Compound	Symmetry	System	Theory	Remark	Result
TiCl on Al-terminated gamma-TiAl(110)	-	-	rev-vdW-DF2	this method missed its lab check	formation energy, ΔE_form, using solid Ti, HCl gas and H2 gas as references -1.64 eV
corundum-type Ga2O3	-	Hf-for-Ga substitution, charge +1	r²SCAN + T-matrix	not checked against measurements; the defect's scattering is probably a little low; a weak resonance can come from the cell's size	frequency of resonant phonon scattering 3.0 THz
α-cristobalite SiO2(101) surface with 4.9 single silanol groups per nm²	-	band of the O-H stretch of hydrogen-bonded OH bonded to Si (the lower in wavenumber of 2 such; one mode per cell) at the reacting site after the step O-SiH3* + H2O → O-SiH2(OH)* + H2 (earlier: SiH3(NiPr2) binds at O-H and loses NiPr2 as HNiPr2), 1.6 nm² cell	DFT-PBEsol	not checked against measurements; the product may have lower forms	IR intensity per cell with the field normal to the surface 140 km/mol
*N2H4 + *O → *NH2NH + *OH on Ru(0001)	-	-	r²SCAN+rVV10//rev-vdW-DF2	not checked against measurements	ΔEr (each adsorbed species calculated separately) 0.00 eV
gaseous RhH(CO)3⁺	-	doublet, cation of: tricarbonylhydridorhodium	ωB97X-D3(BJ)	-	Rh-H internuclear distance 1.555 Å; shortest Rh–C bond length (central atom to ligand) 1.993 Å; maximum centre-to-ligand Rh–C distance 2.124 Å; θ_min(C–Rh–C) 98 deg; maximum C-Rh-C angle 164 deg; smallest C–Rh–H bond angle 82 deg
amorphous SiBCN with 8% H (modelled as Si28B24N54C8H10)	-	reaction B-N + NH3 → B-NH2 + H-N of one molecule with one B-N bond, at one 1.51 Å bond picked for a low product, with the attacked B bonded to 3 N, and the leaving N to 1 B and 2 Si at angles of 96° and 105° to the bond	PBE0-D3(BJ) on r²SCAN+rVV10 geometries	barely checked against measurements; the glass is a bond-switching model; other bonds change too; this glass's gap and easiest reactions may be those of defects; probably about 0.2 eV too low, to judge by coupled cluster on molecules; the search may have missed a lower form	saddle-point energy (isolated molecule + pristine glass taken as zero) 6.33 eV; ETS − E(lowest state of the molecule beside the bond) 6.97 eV
amorphous In-Ga-Zn oxide (In:Ga:Zn = 4:2:3)	-	Ga atom (bonded to 5 O; 3.95 Å from the defect) at an O vacancy (charge 0; the missing O was bonded to 3 In and 1 Zn; nearest metals In at 1.9 Å, In at 2.2 Å, Zn at 2.3 Å, In at 2.3 Å and Zn at 3.2 Å)	DFT (r2SCAN)	not checked against measurements; a learned potential made the glass; it may ionize in a larger cell; with the core hole its sign may differ	initial-state Ga 1s core-level shift (CLS) from the mean Ga binding energy in the defect-free film -0.26 eV; defect-induced initial-state shift in the Ga 1s binding energy of the same atom -0.06 eV
amorphous InGaZnO4	-	O atom (bonded to 1 In, 1 Ga and 1 Zn; 2.89 Å from the defect) at an O vacancy (charge +2; the missing O was bonded to 2 In and 2 Zn; nearest metals Zn at 2.2 Å, In at 2.3 Å, In at 2.4 Å, Zn at 2.5 Å and Zn at 3.4 Å)	LAK on r²SCAN geometries	such values missed their lab check; a learned potential made the glass; the sign means little, as η is near 1	¹⁷O QCC (C_Q) -3.84 MHz
Pd at the Σ3 (110) twist grain boundary in bcc Mo	-	substituting on the most open Mo site, one solute atom per 0.84 nm²	DFT (r2SCAN)	this method missed its lab check	impurity segregation energy with respect to the substitutional position in bulk Mo (negative = attractive) -0.34 eV
In-for-W substitution in a freestanding 2H-phase WS2 monolayer	-	-	dielectric-dependent range-separated hybrid r²SCAN	-	thermodynamically stable charge state with the Fermi level at mid-gap 0.00 e; most positive stable charge state 1 e; lower limit of the stable charge-state range -2 e
reaction Ni(dmap)2(g) + 2 SiH3N(CH3)2(g) → NiSi2(s) + CH3N(CH3)CH2C(CH3)O(g) + CH3CHCH2(g) + 3 CH3NCH2(g) + 4 H2(g) + H2O(g)	-	dmap: 1-dimethylamino-2-propoxide	r²SCAN+rVV10//rev-vdW-DF2	this method missed its lab check, putting depositions too far uphill	E_elec(products) − E_elec(reactants) 3.78 eV; reaction free energy ΔG(T = 200 °C, pi = 1 bar for each gas) -2.11 eV; reaction free energy ΔG(T = 300 °C, pi = 1 bar for each gas) -3.17 eV; reaction free energy ΔG(T = 400 °C, pi = 1 bar for each gas) -4.24 eV
gas-phase dissociation B(iPr)Cl2 → B(iPr)Cl + Cl	-	-	CCSD(T)//ωB97X-D3(BJ)	not checked against measurements	dissociation energy at 0 K 5.20 eV
In-Ga-O in the amorphous phase (In:Ga at. ratio 1:5)	-	Ga atom (bonded to 4 O; 3.65 Å from the defect) at an O vacancy (charge +2; the missing O was bonded to 3 Ga; nearest metals Ga at 2.1 Å, Ga at 2.6 Å, Ga at 2.7 Å, Ga at 3.1 Å and Ga at 3.4 Å)	DFT (r2SCAN)	such values missed their lab check; a learned potential made the glass; includes a lasting rearrangement of the glass	nuclear quadrupole coupling constant C_Q of ⁷¹Ga -12.1 MHz; asymmetry ηQ of the quadrupole coupling tensor 0.82
WSi2	No. 139	isolated 1.95 nm thick (001) slab, 15 atomic layers, both faces Si-terminated and cut 1.29 Å above the next W layer, 300 K, current along [010]	PBEsol on rescaled r²SCAN geometries	not checked against measurements	conductance per unit width in the ballistic limit 6.57 G₀/nm; ballistic conductance per unit cross-sectional area 0.261 ×10¹⁵ S/m²; bulk-normalized ballistic conductance per area 1.92; ratio of electrical conductivity to that of the bulk for a common constant relaxation time 1.39
Ge–O bond cleavage in Ge(OH)3-OGeH3 (a cluster model of GeO2) by H2O2 in aqueous solution with the reagent's O–O bond left intact	-	3 further explicit waters, etchant at 1 mol/L, associative path	LC-ωPBE-D3(BJ)/SMD//B3LYP-D4	this method missed its lab check	Gibbs free energy of the reactant complex relative to the separated reactants at 25 °C 21.6 kJ mol⁻¹; Gibbs free energy of the first intermediate (adduct) relative to the separated reactants at 25 °C 52.1 kJ mol⁻¹; relative Gibbs energy of TS2 (hydrogen transfer, 25 °C, separated reactants as zero) 58.9 kJ mol⁻¹; Gibbs energy ΔG of the 2nd intermediate (addition complex) relative to the infinitely separated reactants at 25 °C 58.1 kJ mol⁻¹; relative Gibbs energy of intermediate 3 (adduct, 25 °C, separated reactants = 0) 45.1 kJ mol⁻¹; ΔG‡ of TS4 (Ge–O bond scission) measured from the separated reactants at 25 °C 54.6 kJ mol⁻¹
Ni2SbTe2	No. 194	r2SCAN structure	HSE06 + Boltzmann transport with a constant mean free path	the same calculation in r2SCAN missed its lab check; without dispersion, so weakly bound layers or chains may lie too far apart; a component's sign depends on the scattering that is assumed; so anisotropic that a polycrystal's value can lie far from the mean	ordinary Hall coefficient for B ∥ a and ωcτ ≪ 1 at 295 K (RH < 0 for electrons) 5.78 ×10⁻¹⁰ m³/C; low-field ordinary Hall coefficient RH at 295 K for B ∥ c 7.08 ×10⁻¹⁰ m³/C; directionally averaged low-field Hall coefficient R0 at T = 295 K 6.21 ×10⁻¹⁰ m³/C
otherwise H-covered Si(110)	-	reaction SbCl3(g) → SbCl2* + Cl* (dissociative adsorption) at two bonded surface atoms (bare Si and bare Si), 1.25 nm² cell	r²SCAN+rVV10	-	Sb–Si distance for the bond formed in the reaction, in the product 2.68 Å; Cl–Si distance for the bond formed in the reaction, in the product 2.08 Å
rhombohedral AlLaO3	No. 167	Cu interstitial, in the lowest form on its migration path	hybrid DFT (HSE06)	rough, as the host's stress is far from linear; the supercell may bias an open shell's anisotropy; depends on the cell's size; not checked against measurements	lowest principal value of the force dipole tensor at defect charge q = +2, Fermi level at the top of the valence band (positive when it dilates the crystal) 11.4 eV; intermediate principal value of the elastic dipole tensor (positive = expansive) for charge state +2, Fermi level at the VBM 15.3 eV; largest elastic dipole eigenvalue at charge +2, Fermi energy at the valence-band maximum (positive if the lattice expands) 33.4 eV
AlRu	No. 221	isolated 1.05 nm thick (110) slab, 5 atomic layers, with 7.9 O atoms/nm² adsorbed in an ordered layer on the top face, 300 K, current along [001], by projection on atomic spheres	DFT (r2SCAN)	magnetic here, unlike the bulk, perhaps spuriously; functionals differ widely on its moments	proportion of the total ballistic conductance G_bal in the oxygen adlayer 1.2 %; relative contribution of atomic layer 1 from the top (aluminum and ruthenium) to the ballistic conductance 19.1 %; relative contribution of atomic layer 2 from the top (aluminum and ruthenium) to the ballistic conductance 20.5 %; relative contribution of atomic layer 3 from the top (aluminum and ruthenium) to the ballistic conductance 16.0 %; relative contribution of atomic layer 4 from the top (aluminum and ruthenium) to the ballistic conductance 21.2 %; relative contribution of atomic layer 5 from the top (aluminum and ruthenium) to the ballistic conductance 22.0 %
the gas-phase dissociative ionization e⁻ + CoH(chd) → CoH⁺ + chd + 2 e⁻	-	chd: 1,3-cyclohexadiene	PBE0-D3(BJ)//ωB97X-D3(BJ)	not checked against measurements	0 K thermochemical threshold energy 9.68 eV
the gas-phase ion-pair formation e⁻ + LaHEt2 → LaEt2⁺ + H⁻ + e⁻	-	-	PBE0-D3(BJ)//ωB97X-D3(BJ)	not checked against measurements	0 K thermochemical threshold energy 6.92 eV
hydroxylated ZrO2(-111) in the monoclinic phase, with 4.5 bridging OH/nm²	-	MoO2Cl2 adsorbed, 1.33 nm² cell, gas at 10 Pa	transition-state theory on rev-vdW-DF2//r²SCAN+rVV10	not checked against measurements; includes a rearrangement of the surface	log10 of the fractional coverage of physisorbed or chemisorbed intact molecules in equilibrium with the gas at 250 °C, not counting reactions 0.0
wurtzite-structure GaN with 4.17% of its cation sites occupied by Lu	-	stress-free, one quasi-random Ga46Lu2N48 cell	r²SCAN+rVV10	not checked against measurements	kt2 (electromechanical coupling) 2.1 %
In-Zn-O in the amorphous phase (In:Zn at. ratio 1:3)	-	O atom (bonded to 2 In and 2 Zn; 3.63 Å from the defect) at interstitial H (charge -1; as a hydroxyl; nearest metals Zn at 2.2 Å, Zn at 2.4 Å, Zn at 2.4 Å, Zn at 2.4 Å and Zn at 2.4 Å)	LAK on r²SCAN geometries	such values missed their lab check; a learned potential made the glass; it may ionize in a larger cell; metals trap two of the electrons, and in HSE06 such forms are almost never as stable as charge +1	¹⁷O QCC (C_Q) -1.46 MHz